r2SCAN gives Ho<sub>2</sub>UN<sub>4</sub> (Pbam) an electron DOS effective mass of 5.2 mₑ, a N<sub>C</sub> (300 K) of 3e+20 cm⁻³, an E<sub>CB2</sub> − E<sub>CB1</sub> of 0.00 eV, a m<sub>h</sub> of 1.3 mₑ, a density of states effective mass of holes of 1.3 mₑ and an effective density of states in the valence band at room temperature of 3.9e+19 cm⁻³.

r2SCAN gives MnRhGe (P6<sub>3</sub>/mmc) a V<sub>zz</sub>(Ge) of 12.2 ×10²¹ V/m², an asymmetry parameter η of the Ge EFG tensor of 0.00, a magnitude of the Ge quadrupole coupling constant of 57.6 MHz and a frequency of the uppermost Ge NQR line of 9.60 MHz.